Calculated properties

Within DFT-r2SCAN, a silver interstitial defect in monoclinic HfO2 (total spin moment of 0 μB in the +3 charge state and 1 μB in the +2 charge state) (remark: such energies were too low in their lab check) is found to have a classical (Franck-Condon) emission energy for radiative electron capture at charge +3 of 3.01 eV.